{"compound": "Y3Au2 on top of SiGe(001)", "method": "r2SCAN meta-GGA", "interface energy [J/m²]": -0.95}
{"compound": "ZrPtGe(001) [Pnma]/InN(10-10) [P63mc] interface", "method": "r2SCAN+rVV10", "shortest distance across [Å]": 1.97, "interface dipole [eV]": 0.01}
{"compound": "largely disordered Ni3Sr on an a-Al2O3 substrate, with 7 O/nm² at the interface", "method": "r2SCAN meta-GGA", "remark": "a learned potential made the glass; this method failed its lab check", "effective work function [eV]": 3.744}
{"compound": "bilayer with Mo0.75W0.25Te2 on top of MoS2", "method": "HSE06 with r2SCAN's spin-orbit shift", "calculated lower sheet's gap [eV]": 2.074, "calculated upper sheet's gap [eV]": 1.328}
{"compound": "largely disordered Sc3Ni on an a-Al2O3 substrate, with 7 O/nm² at the interface", "method": "r2SCAN with HSE06 band edges", "remark": "a learned potential made the glass; doubtful", "hole barrier [eV]": 5.21}
{"compound": "SrS(100) [Fm-3m]/SrO(100) [Fm-3m] heterojunction", "method": "r2SCAN+rVV10 with HSE06 band edges", "valence offset (film less substrate) [eV]": 0.20, "conduction offset (film less substrate) [eV]": -1.15}
{"compound": "crystalline Hf3ZrN4 on an a-HfSiO4 substrate, with 7 O/nm² at the interface", "method": "r2SCAN meta-GGA", "remark": "a learned potential made the glass", "work function of the parted electrode [eV]": 4.550}
{"compound": "CdS0.8125Te0.1875/Zn0.25Cd0.75S0.375Se0.625 on ZnTe(001)", "method": "HSE06 + SOC", "electron barrier from the first layer into the second [eV]": 0.009, "hole barrier from the first layer into the second [eV]": 0.111, "calculated first layer's gap [eV]": 1.494, "calculated second layer's gap [eV]": 1.614}